## RuTi (Pm-3m, No. 221), calcium on the titanium site (Ca_Ti), element-rich limits at μ_i = μ_i(pure element) or where a vacancy formation energy reaches zero, other compounds neglected
optB86b-vdW on r²SCAN geometries results
remark: not checked against measurements; may not be converged with the cell's size
dissolution energy of Ca from bulk Ca (Ru-rich): 1.04 eV
dissolution energy of Ca from bulk Ca (Ti-rich): 2.57 eV

## amorphous ZnSnO3 network, one H2 molecule, most stable site in a single supercell, center 2.32 Å from the nearest unperturbed host atom, shortest guest–host distance d(H–O) = 2.23 Å
r²SCAN on r²SCAN+rVV10 geometries results
remark: not checked against measurements; a learned potential made the glass; for the intact gas, which may also react with the glass
E_sol (vs. free gas, < 0 if bound): 0.39 eV

## Ta2N (P-31m), Ca on Ta's site, rich limits set by the pure elements or spontaneous vacancies, ignoring other compounds
RPBE on r²SCAN geometries results
remark: not checked against measurements
dissolution energy of Ca from bulk Ca (Ta-rich): 1.55 eV
dissolution energy of Ca from bulk Ca (N-rich): 0.38 eV

## TaB2 (P6/mmm), interstitial Ag
RPBE on r²SCAN geometries results
remark: not checked against measurements; it pushes an atom of B off its site
dissolution energy of Ag, referenced to bulk Ag: 9.17 eV

## MoC (P-6m2, No. 187), iron on the molybdenum site (Fe_Mo), element-rich limits at μ_i = μ_i(pure element) or where a vacancy formation energy reaches zero, other compounds neglected
RPBE on r²SCAN geometries results
remark: not checked against measurements
dissolution energy of Fe from bulk Fe (Mo-rich): 1.70 eV
dissolution energy of Fe from bulk Fe (C-rich): 1.34 eV

## excess Ca atom in non-crystalline HfO2, charge +2, Fermi level at the gap centre, ⟨lowest-energy site⟩ averaged over the simulation cells
DFT-r2SCAN results
remark: not checked against measurements; a learned potential made the glass
E_sol (ref. bulk Ca): -3.94 eV
E_sol vs. isolated Ca atom: -6.05 eV

## an extra Au atom in amorphous La2O3, charge 0, mean over cells' lowest sites
r²SCAN+rVV10 on r²SCAN geometries results
remark: not checked against measurements; a learned potential made the glass; charge or spin leaves the guest in some cells; the glass settled further in some cells
E_sol (ref. bulk Au): 2.05 eV
E_sol vs. isolated Au atom: -1.77 eV

## MoSi2 (I4/mmm, No. 139), iridium on the molybdenum site (Ir_Mo)
PBEsol on r²SCAN geometries results
remark: not checked against measurements; may not be converged with the cell's size
dissolution energy of Ir with elemental bulk Ir and Mo as reference states: 1.23 eV